Simulation summary

Sc<sub>4</sub>IrPd<sub>2</sub>Ag (space group R-3m) was studied in r²SCAN, where its Sc–Ir nearest-neighbor distance equals 2.75 angstrom, its Sc–Pd nearest-neighbor distance equals 2.78 angstrom and its Sc–Ag nearest-neighbor distance equals 2.90 angstrom.